First-principles data

r²SCAN+rVV10 predicts that HgSrO2 (space group R-3m, no. 166) has a crystallographic density D_x of 6.70 g/cc, an energy above the lowest-energy combination of other phases of -131 meV per atom and an E_coh of 3.97 eV/atom.
r2SCAN meta-GGA gives Mg7Si2B10 (space group Pmn21, no. 31) a G of 81 GPa and a modulus of elasticity in tension of 198 GPa.
r2SCAN meta-GGA gives pyrite-type NiS2 (space group Pa-3, no. 205) a mean free path above which phonons carry half of the heat at room temperature (Boltzmann transport, r²SCAN) of 41.7 nm and a 4-phonon to total scattering rate ratio for heat-carrying modes (phonon BTE, r2SCAN, 300 K) of 7.1 %.
r2SCAN meta-GGA predicts that Ta2BaO6 (space group Fm-3m, no. 225) has a bulk modulus B_0 of 190 GPa.
r²SCAN+rVV10 predicts that K2NaGaSb2 (space group Ibam) has an E_form of -0.56 eV/atom.
r2SCAN meta-GGA predicts that the (201) surface of Ga4GeSe4 (space group Pa-3) has a surface energy σ of 0.61 J/m^2.
HSE06 hybrid DFT predicts that Ta13RhO34 (space group P1, no. 1) has a calculated E_g of 3.44 eV.
r²SCAN+rVV10 gives ZnTe2 (space group Pa-3, no. 205) a volume of 26.6 Å3/atom.
Boltzmann equation in PET-MAD, on a structure that the potential relaxed and DFT didn't predicts that CuBO2 (space group I-42d) (temperature: 300, grain: 20) has a relative coherence contribution to the lattice thermal conductivity at room temperature (BTE, machine-learned potential) of 5.81 %, a four-phonon scattering fraction for heat-carrying phonons at room temperature (BTE, MLIP) of 18.4 %, a phonon MFP at 50% of cumulative κ_L at room temperature from the Boltzmann transport equation with an MLIP of 60.7 nm, a κ_L along a at room temperature (MLIP, BTE) of 8.83 W m⁻¹ K⁻¹, a κ_ph,b (300 K, MLIP + BTE) of 8.83 W m⁻¹ K⁻¹ and a phonon thermal conductivity along the c axis at room temperature from the BTE with an ML potential of 9.90 W m⁻¹ K⁻¹.
r2SCAN meta-GGA predicts that Ta2Zn4O9 (space group P-3c1, no. 165) has a κ_L along a at room temperature (BTE, r2SCAN) of 2.91 W m⁻¹ K⁻¹, a BTE-calculated b-direction phonon thermal conductivity κ_ph at room temperature in r2SCAN of 2.91 W m⁻¹ K⁻¹, a c-axis lattice thermal conductivity at room temperature from the Boltzmann transport equation with r2SCAN of 3.10 W m⁻¹ K⁻¹, a mean free path above which phonons carry half of the heat at room temperature (Boltzmann transport, r²SCAN) of 23.1 nm, an isotopically pure average lattice thermal conductivity at room temperature (r2SCAN, BTE) of 3.01 W m⁻¹ K⁻¹ and a 4-phonon to total scattering rate ratio for heat-carrying modes (phonon BTE, r2SCAN, 300 K) of 14.1 %.
r²SCAN+rVV10 gives SrGe2S2 (space group P-3m1, no. 164) a bulk modulus B_0 of 51 GPa.
HSE06 hybrid DFT predicts that CaO (space group P63/mmc, no. 194) has an E_form of -2.83 eV/atom. Experiment gives CaO (rock-salt, Fm-3m) a formation enthalpy of -151.9 kcal/mol (298 K).
Boltzmann equation in PET-MAD, on a structure that the potential relaxed and DFT didn't predicts that YNiBi (space group P63mc) (temperature: 300) (remark: without scattering by electrons) has a κ_ph,b (300 K, MLIP + BTE) of 3.18 W m⁻¹ K⁻¹ and a phonon thermal conductivity along the c axis at room temperature from the BTE with an ML potential of 2.92 W m⁻¹ K⁻¹.
r2SCAN meta-GGA gives ZrNb2C3 (space group I4/mmm) (spin-orbit: if heavy) a r2SCAN logarithmically averaged phonon energy ħω_log, with the spin-orbit coupling correction if any of 23.2 meV, a clean-limit λ_L (r2SCAN, SOC-corrected where applicable) of 44 nm, a r2SCAN superconducting coherence length in the clean limit, including any spin-orbit correction of 33 nm, a r2SCAN Fermi-surface spread of the superconducting gap Δ_k, including any spin-orbit correction of 54 % and a λ × mean-squared phonon energy from r2SCAN (SOC correction included, if any) of 1314 meV².
HSE06, on the structure from r²SCAN, of the electrons alone, at long wavelengths predicts that ilmenite-type LiTaO3 (space group R-3) has a birefringence at the HSE06 level of 0.292 and a HSE06 refractive index of 1.924. As measured, LiTaO3 (R3c) has a size of the birefringence of 0.006 (single crystal, at 589 nm) and a refractive index of 2.1834 (single crystal, at 600 nm).
Boltzmann transport at a constant relaxation time (r²SCAN's bands fitted to HSE06's, with spin-orbit coupling) predicts that Ni3Co2Ti4ScLi3Ge5 (space group C2, no. 5) has an n-type PF_max (600 K, τ = 10 fs) of 18.9 μW/(cm K²), a peak thermoelectric power factor (PF) for electrons along the most favorable axis at 600 K with a constant relaxation time of 10 fs of 35.5 μW/(cm K²), a power factor S²σ at optimal hole doping at 600 K for a relaxation time of 10 fs of 52.8 μW/(cm K²), a maximum p-type power factor along the best axis at 600 K (τ = 10 fs) of 57.3 μW/(cm K²), an electron transport effective mass at 600 K and a carrier density of 10²¹ cm⁻³ of 2.01 m0 and a thermoelectric power for 10²¹ electrons/cm³ at 600 K assuming a constant relaxation time of -111 μV K⁻¹.